We ran r2SCAN+rVV10 on an osmium adatom on platinum (100) (remark: this method missed its lab check on metal adatoms; the adatom is metastable, as it's lower once it enters or rearranges the surface) and found that its atomic adsorption energy with respect to the isolated atom (negative means binding) is -6.814 eV.

We ran LAK on r2SCAN geometries on the nearest metal to an H on metal at interstitial H (charge -1) in amorphous In-Ga-Zn-O (In:Ga:Zn = 2:1:2) (remark: such values missed their lab check, which had only other elements; a learned potential made the glass; some sites aren't minima in HSE06; some sites include a lasting rearrangement of the glass; most sites probably have a lower form) and found that its ¹¹⁵In C_Q magnitude (mean of 7 In sites) is 212 MHz, its magnitude of the ¹¹⁵In NQCC C_Q, lowest of 7 In-occupied sites is 118 MHz, its ¹¹⁵In C_Q magnitude (max. of 7 In sites) is 334 MHz, its SD (1σ) of abs(C_Q) for ¹¹⁵In over 7 In sites is 73 MHz, its ⟨abs(C_Q)⟩ of ¹¹⁵In over 3 sites bonded to 4 O and 1 H is 224 MHz and its ⟨abs(C_Q)⟩ of ¹¹⁵In over 3 sites bonded to 5 O and 1 H is 219 MHz.

We ran HSE06 on a Si_Y center in cubic Y₂O₃ (charge +2, spin 1/2, on the Y site with 6 O at a mean 2.28 Å, about C1 symmetry, nucleus: Si with 4 O at 1.68 to 1.69 Å, part of the defect, 2.97 Å from the atom with the most spin) (remark: the isotropic part lacks core polarization) and found that its eigenvalue of A(²⁹Si) closest to zero is 1.40 MHz, its ²⁹Si principal hyperfine coupling constant (intermediate in magnitude) is 2.81 MHz and its largest-magnitude principal value of the ²⁹Si hyperfine tensor is 2.96 MHz.

When SiH₃Cl(ads) → SiH₃(ads) + Cl(ads) on MoSi₂(112) (tetragonal, Si termination, I precoverage 5.6 nm⁻²) (1.24 nm² cell) is calculated with optB88-vdW//rev-vdW-DF2 (remark: the same calculation in rev-vdW-DF2 missed its lab check on clean surfaces' barriers; the barrier may be too high, as the path starts above the reactants' lowest state; the surface itself rearranges; the layer rearranges into a higher form than its reference, and a lower one may exist; the search may have missed a lower arrangement of the layer; it binds differently on the clean surface), the coverage-induced shift of the transition-state energy from its clean-surface value, both relative to the gas phase is 1.23 eV.